DFT results

Formula	Space group	Functional	Electrical resistivity due to phonon scattering at 77 K in the Ziman approximation, using r2SCAN with any correction for spin-orbit interaction [micro-ohm cm]
La2SbO	P4/nmm, tetragonal	the Boltzmann equation for a metal (r2SCAN, scaled by Ziman's formula, with PBEsol's spin-orbit correction)	8.31